* Sn<sub>4</sub>BiTe<sub>5</sub> in I4/m, tetragonal: HSE06 (remark: doubtful: it includes the strain energy of another functional's geometry) ΔE<sub>f</sub> -0.20 eV per atom
* Ti<sub>6</sub>Rh<sub>7</sub>Al<sub>16</sub> in Fm-3m, cubic, neutral Ti-site vacancy (V<sub>Ti</sub>), vs. pure elements, 29 atoms/cell: PET-OMat-S (machine-learned potential) formation energy E<sub>f</sub> 2.14 eV